When BaAl2HfO6 (barium aluminum hafnium oxide) (space group R32) is calculated with MACE-MPA-0 (machine-learned potential), the average volume per atom is 11.2 A^3/atom.